First-principles data

| Compound | Symmetry | Case | Functional | Result | experiment |
|---|---|---|---|---|---|
| La2Au3Ga | Pmm2, no. 25 | - | r2SCAN | density of electronic states g(E) within roughly 0.2 eV on either side of the Fermi level 0.598 states/eV per atom | - |
| zinc-blende SiGe | - | - | HSE06 | computed band gap 1.12 eV | Si0.5Ge0.5 (alloy, amorphous): optical gap = 1.43 eV (film, hydrogenated a-Si,Ge:H, about 50 at.% Ge, magnetron sputtered, Tauc plot) |
| Cd6ZnTe7 | R3m, no. 160 | - | r2SCAN | lowest q = 0 optical phonon frequency ν_opt (minus sign if imaginary) 16.89 cm-1 | - |
| Cu2AuSn2 | P3m1, no. 156 | - | SOGGA | density of electronic states g(E) within roughly 0.2 eV on either side of the Fermi level 0.383 states/eV per atom | - |
| Be2Cd2ZnTe5 | R3m, no. 160 | - | PET-OMat-S+D3(BJ) (machine-learned potential) | cell volume per atom 27.9 Å³ per atom | - |
| La2Ru2GeSi | P4mm, no. 99 | - | r2SCAN | cell volume per atom 21.9 Å³ per atom | - |
| HgPb2ICl3 | Cm, no. 8 | - | vdW-DF2 | conduction-band effective mass 0.34 m_e | - |
| V2CGe | R3m, no. 160 | - | PBEsol | bulk resistivity × MFP, directional mean 10.80 10⁻¹⁶ Ω m²; ρλ figure of merit for basal-plane transport 9.782 10⁻¹⁶ Ω m²; ρλ along the c-axis 13.63 10⁻¹⁶ Ω m²; isotropic Poisson ratio (VRH) 0.259; isotropic aggregate V_P 7.290 km/s; aggregate shear-wave velocity V_S 4.160 km/s | - |
| Ba2CaO3 | C2/c, no. 15 | - | DD-r2SCANH | computed direct band gap 5.712 eV | - |
| zinc-blende beryllium sulfide | F-43m, no. 216 | [001] axis strained uniaxially by -2% | r2SCAN | crystal density 2.378 g/cm^3; average distance from each atom to its closest neighbor 2.104 Å; smallest first-neighbour distance of sulfur 2.104 Å; longest center-to-vertex distance in the S coordination polyhedron 2.104 Å; mean lateral strain ε_lat 0.588 % | unstrained BeS (ZnS type, F-43m): density = 2.36 g/cm³ |
| CuNiSn4 | R-3m, no. 166 | - | SevenNet-l3i5 (machine-learned potential) | cell volume per atom 22.0 Å³ per atom | - |
| InBi2Te | P-1, no. 2 | - | PET-OMat-S (machine-learned potential) | Hill shear modulus 9.43 GPa; isotropic Young's modulus in the Voigt–Reuss–Hill (VRH) scheme 22.64 GPa; maximum phonon frequency at Γ (simulation cell) 141.1 cm-1; isotropic Poisson ratio (VRH) 0.201; isotropic aggregate V_P 1.792 km/s; aggregate shear-wave velocity V_S 1.097 km/s | - |
| BaAg2SnS2Se2 | C2 | -1% biaxial strain in the (001) plane | DD-PBE0 | computed direct band gap 1.758 eV | - |
| C2HgN2S2 | P21/c, no. 14 | - | evGW@r2SCAN | computed band gap 5.38 eV | - |
| Nb4CN3 | Pmm2 | - | MACE-MPA-0 (machine-learned potential) | lowest q = 0 optical phonon frequency ν_opt (minus sign if imaginary) 168.7 cm-1 | - |
| rock-salt InN | Fm-3m | +2.25% shear strain between [110] and [001] | r2SCAN+D3(BJ) | computed direct band gap 1.296 eV | unstrained InN (P63mc): band gap = 0.7 eV (approximate) |